SiH3I on MnP-type RhSi(011), Si-terminated, in the b < a < c axis setting by r2SCAN+rVV10//rev-vdW-DF2 (remark: the same calculation in rev-vdW-DF2 missed its lab check on binding energies; a pose with a barely broken bond is lower; some starts fell apart, so it may be short-lived) -> harmonic ΔG_ads at 200 °C, 10 Pa 0.28 eV, harmonic ΔG_ads at 300 °C, 10 Pa 0.53 eV, harmonic ΔG_ads at 400 °C, 10 Pa 0.79 eV
Co(tmeda)Cl2 adsorbed on Si-terminated CoSi2(111), tmeda: tetramethylethylenediamine by rev-vdW-DF2 (remark: this method missed its lab check on binding energies; some starts fell apart, so it may be short-lived) -> harmonic ΔG_ads at 200 °C, 10 Pa -0.59 eV, harmonic ΔG_ads at 300 °C, 10 Pa -0.30 eV, harmonic ΔG_ads at 400 °C, 10 Pa -0.03 eV
SiF2(CH3)2(ads) on W(110) by rev-vdW-DF2 (remark: this method missed its lab check on binding energies) -> harmonic ΔG_ads at 200 °C, 10 Pa 0.75 eV, harmonic ΔG_ads at 300 °C, 10 Pa 0.99 eV, harmonic ΔG_ads at 400 °C, 10 Pa 1.22 eV
AlH2Cp adsorbed on Al-terminated θ-CuAl2(001) by optB88-vdW//rev-vdW-DF2 (remark: the same calculation in rev-vdW-DF2 missed its lab check on binding energies) -> harmonic ΔG_ads at 200 °C, 10 Pa -0.43 eV, harmonic ΔG_ads at 300 °C, 10 Pa -0.16 eV, harmonic ΔG_ads at 400 °C, 10 Pa 0.11 eV
adsorbed C6H6 on silicon-terminated MoSi2(10-11) (hexagonal polymorph) by r2SCAN+rVV10//rev-vdW-DF2 (remark: the same calculation in rev-vdW-DF2 missed its lab check on binding energies) -> harmonic ΔG_ads at 200 °C, 10 Pa 0.58 eV, harmonic ΔG_ads at 300 °C, 10 Pa 0.79 eV, harmonic ΔG_ads at 400 °C, 10 Pa 1.00 eV
HCN adsorbed on Al/Ni-terminated NiAl(110) by r2SCAN+rVV10//rev-vdW-DF2 (remark: the same calculation in rev-vdW-DF2 missed its lab check on binding energies) -> harmonic ΔG_ads at 200 °C, 10 Pa -0.29 eV, harmonic ΔG_ads at 300 °C, 10 Pa -0.04 eV, harmonic ΔG_ads at 400 °C, 10 Pa 0.21 eV
SiI(CH3)3(ads) on Cu(111) by rev-vdW-DF2 (remark: this method missed its lab check on binding energies) -> harmonic ΔG_ads at 200 °C, 10 Pa 0.55 eV, harmonic ΔG_ads at 300 °C, 10 Pa 0.79 eV, harmonic ΔG_ads at 400 °C, 10 Pa 1.03 eV
AlH(CH3)Cl adsorbed on Al-terminated γ-TiAl(110) by RPBE//rev-vdW-DF2 (remark: the same calculation in rev-vdW-DF2 missed its lab check on binding energies) -> harmonic ΔG_ads at 200 °C, 10 Pa 0.16 eV, harmonic ΔG_ads at 300 °C, 10 Pa 0.43 eV, harmonic ΔG_ads at 400 °C, 10 Pa 0.70 eV